Simulation summary

When the Co-O pair (Co on Cu's site and interstitial O) in Cu (space group Fm-3m) (108-site supercell, 1.91 Å apart, sharing 4 host neighbours, O beside 5 Cu) is calculated with r2SCAN, the shortest O-Cu distance is 1.97 Å.